Simulation summary

KCl(110) (rock salt type)–Rh(111) interface; r²SCAN+rVV10; equilibrium interfacial distance d$_{0}$ 2.64 angstrom
TaN-ended Ta$_{2}$N($\bar{1}$2$\bar{1}$1) (ε-Fe2N type)–Ni(111) interface; r²SCAN+rVV10; equilibrium interfacial distance d$_{0}$ 1.96 angstrom